Calculated properties

r²SCAN run on amorphous InGaZnO4, O atom (bonded to 2 In, 1 Ga and 1 Zn; 3.64 Å from the defect) at interstitial H (charge -1; as H on metal; nearest metals Zn at 1.7 Å, In at 2.1 Å, Zn at 2.9 Å, Ga at 3.0 Å and In at 3.2 Å) (remark: not checked against measurements; a learned potential made the glass; usually not the lowest form at this charge; includes a lasting rearrangement of the glass; without the cell's charged background, about 0.2 eV higher per unit of positive charge; with the core hole its sign may differ) finished: initial-state chemical shift of the O 1s binding energy from its mean in the defect-free film = 0.31 eV, initial-state ΔBE(O 1s) vs. the same atom without the defect = 0.00 eV